Computed values

Formula & Space group & Functional & Result \\
\hline
Ga₃As₂Bi & I4̄m2 & PBE+D3(BJ) & formation energy -0.14 eV per atom \\
CdZnS₂ & P3m1 & r2SCAN meta-GGA & computed smallest direct gap 1.690 eV \\